First-principles data

Task: estimate the r2SCAN result for ZrMnRh₂ (space group Fm3̄m).
Answer: electronic density of states at the Fermi level N(EF) 0.29 per eV per atom